crystal & symmetry & case & theory & remark & ΔE$_f$ [eV atom⁻¹] \\
\hline
Ba$_2$AgIrS$_4$ & C2/m & (1+1) SL & PET-MAD-S 1.6 (machine-learned potential) & - & -1.2 \\
Cs2NiRhS4 & P2/c & 2 + 2 superlattice & r2SCAN+rVV10 & doubtful: it includes the strain energy of another functional's geometry & -0.8 \\